First-principles data

Task: estimate the PBEsol result for CaNiCuSi2 (I-4m2).
Answer: single-crystal elastic constant C33 187.0 GPa, single-crystal elastic constant C44 63.43 GPa, orientationally averaged unscreened plasma frequency 5.572 eV, intraband plasma energy for polarisation parallel to the basal plane 5.373 eV, intraband plasma energy for polarisation parallel to the c axis 5.950 eV and orientation-averaged ρλ product 10.00 10⁻¹⁶ Ω m²

Q: What does HSE06 give for Y2PdAl6 (No. 164)?
A: The mean density of states in a window of roughly ±0.2 eV centred on E_F is 0.370 states/eV per atom.

Q: What does PBEsol give for Mn3N (No. 182) (remark: not the ground state)?
A: The mean density of states in a window of roughly ±0.2 eV centred on E_F is 1.262 states/eV per atom, the degree of spin polarisation around E_F is 17.67 % and the largest single-site spin moment (m_max) is 0.781 μ_B.

Q: What does r²SCAN+SOC give for PdCoO2 delafossite (-1.6% (10-10) biaxial strain)?
A: The atomic volume is 10.0 Å^3/atom.

Task: estimate the PBEsol result for LaRuGe2 (R-3m).
Answer: atomic volume 19.9 Å^3/atom

Q: What does HSE06 give for Mg5TeSe4 (Immm)?
A: The calculated direct gap E_g,dir is 1.664 eV.

Task: estimate the PBEsol result for In4Ga3P2As5 (R3m).
Answer: single-crystal elastic constant C44 29.02 GPa, ν_VRH 0.279, calculated Vickers hardness (empirical relation) 4.869 GPa, longitudinal sound velocity v_l (polycrystalline) 4.484 km s⁻¹, isotropic aggregate V_S 2.481 km s⁻¹ and Debye temperature (elastic) 281.4 K

Task: estimate the r2SCAN result for MgRuSn (Pmmm).
Answer: minimum optical phonon frequency ω_min at the Γ point (imaginary modes negative) 129.8 1/cm

Task: estimate the PBEsol result for Al4NP2Sb (No. 115) (+1.6% (110) biaxial strain).
Answer: minimum optical phonon frequency ω_min at the Γ point (imaginary modes negative) 59.94 1/cm

Q: What does rVV10 give for MgThIBr5 (Cm)?
A: The hole eff. mass (directional harmonic avg.) is 1.786 m0, the G_Hill is 4.78 GPa, the Hill-averaged Young's modulus is 12.81 GPa, the highest phonon frequency at q = 0 for the cell used in the calculation is 278.6 1/cm, the formation energy referenced to the P-31m phases of MgThI6 and MgThBr6 is 3.333 meV atom⁻¹ and the ν_VRH is 0.340.

Task: estimate the PBEsol result for Sr6Ag3AlSn2 (No. 5) (+1% strain applied along the [001] axis).
Answer: d_max from Ag to its first coordination shell 2.928 angstrom and average lateral strain -0.216 %

Q: What does AM05 give for ordered W0.25Mo0.75C (No. 25)?
A: The atomic volume is 10.2 Å^3/atom.